DFT results

trigonal CdPb₅Se₃Te₃ (P3m1) by optB88-vdW -> theoretical largest Eg near the Fermi energy 0.609 eV, theoretical gap between the highest occupied and lowest unoccupied levels 0.609 eV
Cd4Hg2SSe5 (R3) by r2SCAN -> theoretical largest Eg near the Fermi energy 0.504 eV, theoretical gap between the highest occupied and lowest unoccupied levels 0.504 eV
hexagonal MnLiBO₃ (P-6), neutral point defect Fᵢ, calculated in a cell of 36 atoms by HSE06 (remark: not the ground state) -> theoretical largest Eg near the Fermi energy 2.185 eV, theoretical gap between the highest occupied and lowest unoccupied levels 2.185 eV, total spin magnetic moment of the cell 29 Bohr magnetons, maximum local spin moment 4.346 Bohr magnetons
monoclinic HgPbBaO₂Br₂ (Cm) by HSE06 -> theoretical largest Eg near the Fermi energy 3.884 eV, theoretical gap between the highest occupied and lowest unoccupied levels 3.884 eV
triclinic ZrBr₂I₂ (P-1), point defect In_Zr, 1 of 6 replaced by HSE06+D3(BJ) -> theoretical largest Eg near the Fermi energy 2.394 eV, theoretical gap between the highest occupied and lowest unoccupied levels 0.000 eV
orthorhombic Al₂MgO₄ (Cmcm), point defect Sb_Al, 1 of 12 replaced by DD-RSH-CAM -> theoretical largest Eg near the Fermi energy 5.489 eV, theoretical gap between the highest occupied and lowest unoccupied levels 5.489 eV
rock-salt GaN (Fm-3m), point defect Nb_Ga, 1 of 27 replaced by HSE06 (remark: doubtful: the moment doesn't fit the electron count, so bands are partly filled on this k-mesh) -> theoretical largest Eg near the Fermi energy 1.900 eV, theoretical gap between the highest occupied and lowest unoccupied levels 0.000 eV, total spin magnetic moment of the cell 1.25 Bohr magnetons, maximum local spin moment 0.897 Bohr magnetons; vs expt.: undoped GaN (wurtzite, P63mc): band gap 3.5 eV (300 K)
monoclinic CsHPtF₆ (C2), neutral point defect Fᵢ, calculated in a cell of 36 atoms by HISS -> theoretical largest Eg near the Fermi energy 3.019 eV, theoretical gap between the highest occupied and lowest unoccupied levels 0.487 eV, total spin magnetic moment of the cell 1 Bohr magnetons, maximum local spin moment 0.546 Bohr magnetons
tetragonal BiCa₄Te₂I (I4/mmm) by DD-RSH-CAM -> theoretical largest Eg near the Fermi energy 1.974 eV, theoretical gap between the highest occupied and lowest unoccupied levels 1.974 eV
rhombohedral In₂SrP₂ (R-3m), point defect Sn_In, 1 of 14 replaced by HSE06 -> theoretical largest Eg near the Fermi energy 0.688 eV, theoretical gap between the highest occupied and lowest unoccupied levels 0.000 eV
orthorhombic Mo₃WSe₄Te₄ (Pmm2) by r2SCAN -> theoretical largest Eg near the Fermi energy 0.893 eV, theoretical gap between the highest occupied and lowest unoccupied levels 0.893 eV
monoclinic HgCd₄S₄Se (Cm), neutral point defect v_S (site 1 of 4), calculated in a cell of 30 atoms by LDA -> theoretical largest Eg near the Fermi energy 0.504 eV, theoretical gap between the highest occupied and lowest unoccupied levels 0.504 eV